Simulation summary

In5Al in P4/mmm by r²SCAN → hull distance 89 meV per atom
UNpIr6 in P4/mmm, No. 123 by r²SCAN → ⟨q_Bader⟩(U) 1.63 e, ⟨q_Bader⟩(Np) 1.54 e, ⟨q_Bader⟩(Ir) -0.53 e
n = 2 Ruddlesden–Popper Sr3Ti2O7, on the r2SCAN structure by G0W0 from PBE → calculated minimum direct energy gap 3.99 eV
CaTaIr2 in P4/mmm by r²SCAN → absolute value of eQV_zz/h at the iridium nucleus 146 MHz, highest Ir NQR frequency 73.2 MHz
CrPt9Zn2 in P4/mmm, No. 123 by r²SCAN with spin–orbit coupling → MAE per unit volume 1.36 MJ/m³, E_MAE 1.5 meV per magnetic atom
Ta4CN3 in Pm-3m, No. 221 by r²SCAN → lowest plasmon energy ħω_pl 18.69 eV
scheelite-type BaWO4 in I41/a, Cl on O's site, in the growth that favours it most by r²SCAN with HSE06 band edges → formation energy at the VBM for charge state +1 -2.02 eV
hexagonal GeSb4Te7 in P-3m1, No. 164 by r²SCAN with spin–orbit coupling (remark: The undoped crystal's own electrons and holes change the coefficient by 10 μV/K or more up to 10¹⁸ per cm³ at 300 K, up to 10¹⁹ at 600 K and up to 10²⁰ at 900 K, and the second set's often at heavier doping and lower temperature too. Those values hang on the gap, and on giving electrons and holes the same relaxation time. r2SCAN usually makes a gap too narrow. HSE06 gives these bands a gap of 0.10 eV) → intrinsic electrical conductivity divided by the relaxation time at 900 K 4.0 ×10¹⁸ per Ω m s
La2ZnIrO6 in R-3, No. 148 by r²SCAN → principal component of the electric field gradient at the iridium site -26.4 ×10²¹ V/m², asymmetry parameter η of the Ir EFG tensor 0.76, absolute value of eQV_zz/h at the iridium nucleus 520 MHz, highest Ir NQR frequency 284 MHz
TiIrAl3 in Pm-3m, 193Ir Mössbauer spectrum by r²SCAN → quadrupole splitting ΔEQ of Ir -0.25 mm/s, principal component of the electric field gradient at the iridium site -1.58 ×10²¹ V/m², asymmetry parameter η of the Ir EFG tensor 0.55
La2OSeF2 in R-3m, No. 166, Cl incorporated on the O sublattice, in the growth that favours it most by r²SCAN with HSE06 band edges → formation energy for EF in the middle of the band gap 0.53 eV
Ta7Ir6B8 in P6/m, No. 175 by r²SCAN → principal component of the electric field gradient at the iridium site -5.86 ×10²¹ V/m², asymmetry parameter η of the Ir EFG tensor 0.70, absolute value of eQV_zz/h at the iridium nucleus 116 MHz, highest Ir NQR frequency 62.4 MHz
CsAuS2 in P4/mbm, No. 127 by r²SCAN+rVV10 → principal component of the electric field gradient at the gold site 21.5 ×10²¹ V/m², asymmetry parameter η of the Au EFG tensor 0.61
Nb (110)/PdSe2 (001) Schottky contact by r²SCAN+rVV10 with HSE06 band edges (remark: this method failed a lab check: a barrier's change between two metals on one substrate) → n-type Schottky barrier 0.36 eV
Sr2FeIr2 in Immm, No. 71 by r²SCAN → principal component of the electric field gradient at the iridium site -22.0 ×10²¹ V/m², asymmetry parameter η of the Ir EFG tensor 0.72, absolute value of eQV_zz/h at the iridium nucleus 433 MHz, highest Ir NQR frequency 235 MHz
Mg4IrCu in I422, No. 97, Mössbauer hyperfine parameters of 193Ir by r²SCAN → quadrupole splitting ΔEQ of Ir -3.41 mm/s, principal component of the electric field gradient at the iridium site -22.1 ×10²¹ V/m², asymmetry parameter η of the Ir EFG tensor 0.00
La3AlO6 in Cmc21, No. 36, N incorporated on the O sublattice, site 4a at 0 0.45 0.69, in the growth that favours it most by r²SCAN with HSE06 band edges (remark: further charges may be stable) → formation energy at the VBM for charge state +1 0.38 eV
ZnF2 (100) covered by NbP (001) by r²SCAN+rVV10 → interfacial dipole shift -1.63 eV
Rb4CmF10 in P-1, No. 2 by r²SCAN shifted to the HSE06 gap → calculated absorption edge offset above Eg 0.02 eV, direct-transition absorption onset at α = 10 × 10⁴ cm⁻¹ 1.80 eV, linear absorption coefficient (direct transitions, 589 nm) 5.1 per μm, ideal solar cell efficiency for a 0.5 μm thick absorber with direct absorption only 24.9 %
HfCo2Ir in P4/mmm, No. 123 by r²SCAN → principal component of the electric field gradient at the hafnium site 3.26 ×10²¹ V/m², absolute value of eQV_zz/h at the hafnium nucleus 265 MHz, highest Hf NQR frequency 56.9 MHz
ilmenite-type MgGeO3, Ge interstitial, in the growth that favours it most by r²SCAN with HSE06 band edges (remark: further charges may be stable) → formation energy for EF in the middle of the band gap 3.79 eV
MgAl2O4 in P3m1, No. 156 by r²SCAN (remark: signs depend on the cell's orientation) → ionic contribution to the electro-optic coefficient r33 0.04 pm/V, ionic contribution to the electro-optic coefficient r22 -0.04 pm/V, ionic contribution to the electro-optic coefficient r51 -0.05 pm/V, ionic contribution to the electro-optic coefficient r13 0.00 pm/V
CuAuF5 in P-1, No. 2 by r²SCAN → principal component of the electric field gradient at the gold site -20.1 ×10²¹ V/m², asymmetry parameter η of the Au EFG tensor 0.03
Cr3Al in Pm-3n, No. 223 by r²SCAN with spin–orbit coupling → orbital moment μL of Cr with magnetisation parallel to [1 −1 −1] -0.011 μ_B, orbital moment μL of Cr with magnetisation parallel to [110] -0.010 μ_B
Nb2Ni3Si in R-3m, No. 166 by r²SCAN with spin–orbit coupling → MAE per unit volume -0.071 MJ/m³, E_MAE -0.0068 meV per magnetic atom
Ba2BiSbSe5 in Cmc21, No. 36 by r²SCAN+rVV10 → absolute value of eQV_zz/h at the antimony nucleus 108 MHz, highest Sb NQR frequency 32.3 MHz
LaAuZn2Ge in Imm2, No. 44 by r²SCAN → absolute value of eQV_zz/h at the gold nucleus 158 MHz, highest Au NQR frequency 90.7 MHz
Mg8Au2Ga in C2/m, No. 12, Mössbauer hyperfine parameters of 197Au by r²SCAN → quadrupole splitting ΔEQ of Au 0.66 mm/s, principal component of the electric field gradient at the gold site 5.87 ×10²¹ V/m², asymmetry parameter η of the Au EFG tensor 0.61
Co3InN in Pm-3m, No. 221 by r²SCAN → cobalt phonon band centre 203 cm-1, indium phonon band centre 146 cm-1, nitrogen phonon band centre 534 cm-1
BaAu2GeTe2S2 in C2, No. 5 by r²SCAN+rVV10 → asymmetry parameter η of the Ge EFG tensor 0.32
SrMg5Sb4 in P-3m1, No. 164 by HSE06 with spin–orbit coupling → Sa (undoped, 600 K) -473 μV/K, Seebeck coefficient along c at zero doping and T = 600 K 498 μV/K, Seebeck coefficient along c at zero doping and T = 900 K 352 μV/K
double perovskite Sr2CrOsO6 in R-3, No. 148 by r²SCAN with spin–orbit coupling → MAE per unit volume 1.79 MJ/m³, E_MAE 0.66 meV per magnetic atom